DFT results

Task: estimate the r2SCAN meta-GGA result for AuRhTi in C2/c, monoclinic.
Answer: ⟨d⟩ from the Au site to its 12 NNs 2.823 Å